First-principles data

| Compound | Space group | System | Functional | Work function Φ [eV] |
|---|---|---|---|---|
| LiZn3 | P63/mmc | (0001) facet, slab thickness = 4.4 Å | DFT-LDA | 3.85 |